DFT results

crystal	symmetry	case	method	result
CsCaH3 (cesium calcium hydride)	R-3m, rhombohedral	lutetium-on-calcium substitution (Lu_Ca), at a (111) biaxial strain of -1% (ordered structure's axes), site fraction 1/7	MACE-MPA-0+D3(BJ) (machine-learned potential)	substitution energy E_sub 0.20 eV
HfZrS2Se2	P2/m, monoclinic	free-standing 2D crystal, 1 monolayer	GLLB-SC	calculated Eg 1.40 eV